Simulation summary

HSE06@PBE gives barium cadmium tantalate (P3̄m1) (biaxially strained by +1.5% in the (0001) plane) a calculated minimum direct band gap of 5.276 eV.
PBEsol predicts that TaAl₅ (R3̄c) (+0.75% [0001] uniaxial strain) has an average transverse strain of -0.183 %.